Simulation summary

At the r2SCAN+rVV10 level, the reaction SiH2Cl2(g) → SiH2Cl* + Cl* (dissociative adsorption; SiH2Cl goes to the C atom and Cl to the Si atom) at two bonded surface atoms (bare Si and bare C) on otherwise H-terminated 4H-SiC(11-20) (surface supercell of 1.07 nm²) shows a length of the new Si-C bond in the product of 1.93 Å and a length of the new Cl-Si bond in the product of 2.09 Å.